the Ta-doped Σ13 (510)[001] symmetric tilt GB in fcc Cu (substituted for Cu, areal solute concentration 1.02 atoms/nm²) was studied in r2SCAN meta-GGA, where its shortest Ta-Cu contact equals 2.66 angstrom, its Bader charge of the Ta solute equals 1.26 e and its change in grain boundary normal expansion with respect to the clean boundary equals 0.00 angstrom.
Ta substituting for Cu at the Σ5 (310)[001] symmetric tilt grain boundary in θ-CuAl2 (1.1 at/nm² of solute) was studied in r2SCAN meta-GGA (remark: may include another fault beside the boundary; a lower, rearranged form isn't counted), where its shortest Ta-Cu contact equals 2.60 angstrom, its shortest Ta-Al contact equals 2.67 angstrom and its change in grain boundary normal expansion with respect to the clean boundary equals 0.07 angstrom.